Calculated properties

* α-quartz SiO2(10-10) with 7.6 vicinal silanols per 100 Å², etch step (*O)3Si(OH) + HF(g) + H2O(g) → (*O)2SiF(OH) + *OH + H2O(g) (HF breaking the Si-O back bond, with H2O as the proton's relay), A_cell = 1.31 nm²: HSE06-D3(BJ)//r²SCAN+rVV10 with a ωB97M-V cluster correction (remark: r2SCAN+rVV10 missed its lab check on barriers; a higher saddle may lie on the way) Ea (from the adsorbed state) 2.02 eV, energy of the transition state with respect to the infinitely separated reactants 0.75 eV, energy barrier for the back reaction from the adsorbed product complex 0.90 eV
* Ge(111), with one H on each top Ge atom, etch step (*Ge)SiHF2 + HF(g) + H2O(g) → *GeH + H2O(g) + SiHF3(g) (HF breaking the last Si-Ge back bond, with H2O as the proton's relay), 1.25 nm² cell: HSE06-D3(BJ)//r²SCAN+rVV10 (remark: r2SCAN+rVV10 missed its lab check on barriers; a lower path may exist; other bonds change too) Ea (from the adsorbed state) 1.13 eV, energy of the transition state with respect to the infinitely separated reactants 0.43 eV, energy barrier for the back reaction from the adsorbed product complex 1.85 eV